At the r2SCAN+rVV10//rev-vdW-DF2 level, the reaction cyclo[C(CH3)CH2CH2CHCH]* → MeCpH* + H* on Sc/Si-terminated ScSi(010) (axes c < a < b) (MeCpH: 1-methylcyclopentadiene) (remark: not checked against measurements; the program warned about an electronic state) shows a surface reaction energy ΔE, each adsorbate in its own cell of 0.08 eV.
According to optB88-vdW//rev-vdW-DF2, C6* chain cleavage to CCCCC* and C* on Mo(110) (chain-C6: a chain of bare carbon atoms) (remark: not checked against measurements) has a surface reaction energy ΔE, each adsorbate in its own cell of -0.03 eV.
According to r2SCAN+rVV10//rev-vdW-DF2, loss of a C atom from CH3C(C)O* to the Rh(111) surface, leaving CH3CO* + C* (remark: not checked against measurements; the slab's lower magnetic state isn't used) has a surface reaction energy ΔE, each adsorbate in its own cell of -0.24 eV.
At the optB88-vdW//rev-vdW-DF2 level, the reaction H2O* + I* → HI* + OH* on Si-terminated CoSi2(111) (remark: not checked against measurements) shows a surface reaction energy ΔE, each adsorbate in its own cell of 0.60 eV.
According to r2SCAN on r2SCAN+rVV10 geometries, the reaction Si-O + H2S → Si-SH + H-O of one molecule with one Si-O bond in a-SiO2 (at a typical Si–O–Si linkage of 128°, breaking bond 1.62 Å, target Si bonded to 4 O, leaving O to 2 Si) (remark: the same calculation in r2SCAN+rVV10 missed its lab check on reaction energies; a learned potential made the glass) has a ΔE_rxn (vs. free molecule + empty glass, negative = favourable) of 1.72 eV.
At the r2SCAN+rVV10//rev-vdW-DF2 level, the reaction SiF2* → SiF* + F* on Ni-terminated δ-Ni2Si(100) (axes b < a < c) (remark: not checked against measurements) shows a surface reaction energy ΔE, each adsorbate in its own cell of 0.72 eV.
According to r2SCAN+rVV10//rev-vdW-DF2, CH3CH* → CH3* + CH* on Si-terminated PtSi(011) (lattice parameters b < a < c) (remark: not checked against measurements; the surface itself rearranges) has a surface reaction energy ΔE, each adsorbate in its own cell of -0.18 eV.
According to rev-vdW-DF2//r2SCAN+rVV10, the etch step Cl2(g) → Cl (on 1 W) + Cl (on 2 W) (Cl2 breaking its Cl-Cl bond) on bare tetragonal W2N(001), of the β-Mo2N type (1.46 nm² supercell) (remark: not checked against measurements; its electronic state is in doubt; the surface is metastable, as it has a lower form) has an energy of the product relative to the separated reactants of -5.64 eV.
According to rev-vdW-DF2, Ir(CH2CHCH2)3* + H* → Ir(CH2CHCH2)2* + CH3CHCH2* on the Si-terminated IrSi(011) surface (b < a < c) (remark: this method puts whole depositions too far uphill) has a surface reaction energy ΔE, each adsorbate in its own cell of -1.64 eV.
According to r2SCAN+rVV10, the reaction O-H* + O-Hf(NEtMe)3* → (O)2Hf(NEtMe)2* + HNEtMe (later ligand exchange; following O-H* + Hf(NEtMe)4 → O-Hf(NEtMe)3* + HNEtMe; the grafted Hf is bonded to two O of the surface) on monoclinic ZrO2(-111) with a bridging hydroxyl coverage of 4.5 OH/nm² (1.33 nm² supercell) (remark: not checked against measurements) has an overall reaction energy to separated products, best site found of 0.95 eV and a reaction energy with products still adsorbed of 0.87 eV.
At the RPBE//rev-vdW-DF2 level, the reaction MoF6* + SiH3* → MoF5* + SiH3F* on Si-terminated hexagonal MoSi2(10-11) (remark: this method puts whole depositions too far uphill; the surface itself rearranges) shows a surface reaction energy ΔE, each adsorbate in its own cell of -0.12 eV.
According to RPBE//rev-vdW-DF2, SiH3_ads → SiH2_ads + H_ads on silicon-terminated TaSi2(10-12) (remark: not checked against measurements) has a surface reaction energy ΔE, each adsorbate in its own cell of -0.24 eV.